Computed values

Crystal & Symmetry & Method & Computed band gap with spin-orbit coupling [eV] \\
\hline
tetragonal Ni$_{2}$Sn$_{2}$Th & P4/nmm & r2SCAN & 0.00 \\
trigonal Am$_{2}$CmN$_{3}$ & P-3m1 & r2SCAN & 0.00 \\
monoclinic K$_{2}$SeTe$_{2}$Tl$_{2}$ & C2/m & HSE06 & 0.00 \\
half-Heusler yttrium platinum bismuth & - & HSE06 & 0.00 \\
tetragonal GeMg$_{2}$SnSr & I4mm & r2SCAN & 0.00 \\
NiBiSb & Pmn21 & HSE06 & 0.00 \\
tetragonal Hf$_{2}$Pt$_{3}$ & I4/mmm & r2SCAN & 0.00 \\
orthorhombic InIr$_{2}$Mg$_{2}$ & Immm & r2SCAN & 0.00 \\
Hf4Ni15Sn & P4/mmm & r2SCAN & 0.00 \\
tetragonal Pd$_{15}$Sn$_{4}$Y & P4/mmm & r2SCAN & 0.00 \\
tetragonal AlHf$_{2}$Mn$_{2}$ & P4/mbm & r2SCAN & 0.00 \\
Rh3Bi & Pm-3m & HSE06 & 0.00 \\